Simulation summary

Crystal	Symmetry	Case	Theory	Remark	Result
gaseous Ru(CO)3(CNMe)	-	name: tricarbonyl(methyl isocyanide)ruthenium	ωB97M-V//ωB97X-D3(BJ)	-	Ru 4d contribution to the orbital from which the electron is removed in vertical ionisation 64 %; C 2p contribution to the orbital from which the electron is removed in vertical ionisation 14 %; O 2p contribution to the orbital from which the electron is removed in vertical ionisation 11 %; C 2s contribution to the orbital from which the electron is removed in vertical ionisation 6 %; root-mean-square (RMS) radius of the orbital from which the electron is removed in vertical ionization 1.7 Å
HfO2	Pca21	interstitial H next to interstitial O, charge 0, spin 1/2, about C1 symmetry, nucleus: Hf with 7 O at 2.02 to 2.24 Å, 2.08 Å from the atom with the most spin	PBEsol on HSE06 geometries	this charge is never the stable one; the electron may be partly the host's own; the isotropic part lacks core polarization	isotropic hyperfine coupling constant of ¹⁷⁷Hf -18.2 MHz; dipolar ¹⁷⁷Hf hyperfine coupling constant T (A∥ = a$_{iso}$ + 2T) -0.44 MHz
alpha-alumina	R$\bar{3}$c, no. 167	point defect $\mathrm{P_{Al}}$, charge +1, spin 1/2, about C3 symmetry, nucleus: P with 3 O at 1.64 Å, part of the defect and with the most spin	r²SCAN on HSE06 geometries	this charge is never the stable one; the isotropic part lacks core polarization	isotropic hfcc a(³¹P) 5936 MHz; ³¹P anisotropic hyperfine coupling constant b (A∥ = a + 2b) 141 MHz
glassy In$_{2}$O$_{3}$	-	O atom (bonded to 3 In; 2.83 Å from the defect) at interstitial H (charge +1; as a hydroxyl; nearest metals In at 2.6 Å, In at 2.6 Å, In at 2.6 Å, In at 3.1 Å and In at 3.5 Å)	DFT (r2SCAN)	not checked against measurements; a learned potential made the glass; without the cell's charged background, about 0.2 eV higher per unit of positive charge; with the core hole its sign may differ	initial-state contribution to the O 1s binding energy shift from the average over O atoms in the defect-free film -0.46 eV; defect-induced initial-state shift in the O 1s binding energy of the same atom 0.10 eV
the gas-phase reaction BF3(SMe2) → BF3 + Me2S	-	-	ωB97M-V//PBE0-D3(BJ)	this method missed its lab check	ΔH$_{diss}$(298 K) of the bond 41.6 kJ mol⁻¹; Gibbs energy change on reaction at 298 K and 1 bar -3 kJ mol⁻¹; Gibbs energy change on reaction at 500 K and 1 bar -34 kJ mol⁻¹; Gibbs energy change on reaction at 700 K and 1 bar -64 kJ mol⁻¹
amorphous In-Ga mixed oxide with a molar In-to-Ga ratio of 1:1	-	Ga atom (with a share of the trapped electrons; neighbours O at 1.86, 1.87 and 1.94 Å; nearest metal In at 2.53 Å; 2.6 Å from the defect) at interstitial H (charge -1; as a hydroxyl; nearest metals Ga at 2.6 Å, In at 2.6 Å, In at 2.6 Å, In at 2.7 Å and In at 3.2 Å)	DFT (r2SCAN)	such values missed their lab check; a learned potential made the glass; it may ionize in a larger cell; metals trap two of the electrons, and in HSE06 such forms are almost never as stable as charge +1	⁷¹Ga NMR quadrupolar coupling parameter C_Q 20.4 MHz; asymmetry η$_{Q}$ of the quadrupole coupling tensor 0.58
Si-doped monoclinic ZrO$_{2}$ (P21/c) with 12.5% of the cations substituted and the dopants clustered on neighboring sites	-	variable-cell relaxation to zero stress, Zr$_{28}$Si$_{4}$O$_{64}$ supercell	r²SCAN+rVV10	not checked against measurements; the monoclinic phase is strongly distorted	average ion-clamped dielectric constant ε$_{∞}$ 4.65
clean (110) surface of tungsten	-	surface W atom (bonded to 10 W, and to 2 O and Mo of the adsorbate; 0.1 Å above the adsorbate-free surface's top heavy atom) beside intact adsorbed MoO2Cl2, coverage 0.88 × 10¹⁴ cm⁻²	r²SCAN+rVV10	partly dissociated, with a bond stretched by over 18%; at best metastable, as a reacted form is lower	lower end of the W–W bond-length range 2.68 Å; maximum W–W bond length 3.27 Å; shortest surface–adsorbate W–O distance 2.12 Å; longest surface–adsorbate W–O bond 2.16 Å; interatomic distance of the W-Mo bond (substrate to adsorbate) 2.70 Å
(100) face of bare copper	-	ordered monolayer of the alkyne C14H26 (R-C≡CH → RCC* + ½ H2, R = dodecyl)	r²SCAN+rVV10 on rev-vdW-DF2 geometries	this kind of calculation missed its lab check	SAM packing density with the lowest energy per adsorbate (3.94 vs 4.51 vs 5.26) 3.94 molecules/nm²
elementary step CH$_{3}$NHCH* + * → CH$_{3}$NHC* + H* on CoSi$_{2}$(111) with Si termination	-	-	rev-vdW-DF2	not checked against measurements	ΔE of reaction with adsorbates at infinite separation 0.07 eV
Nd-substituted wurtzite GaN (16.7% cation-site substitution)	-	zero stress, one Ga$_{40}$Nd$_{8}$N$_{48}$ special quasirandom structure (SQS)	DFT (LDA)	the same calculation in r2SCAN+rVV10 missed its lab check	optical dielectric constant normal to the c-axis 6.49; high-frequency relative permittivity ε$_{∞}$ along c 6.56
amorphous multicomponent oxide with In, Ga and Zn cations in a mole ratio of 5:1:3	-	O atom (neighbours Zn at 1.99 Å (which has 4 O), Zn at 1.99 Å (4 O), Ga at 2.05 Å (5 O), In at 2.10 Å (5 O)), defect-free quenched configuration #3, spectral broadening 1 eV, measured ZnO peak used as the energy calibration standard	LAK with a full core hole on r²SCAN geometries	not checked against measurements; a learned potential made the glass	σ$_{peak}$ (O K-edge absorption, 1st of 3 peaks) 0.95 Mb; O K-edge XAS intensity at the top of peak 2 of 3 (as a cross section) 0.93 Mb; O K-edge XANES peak cross-section (peak 3 of 3) 0.45 Mb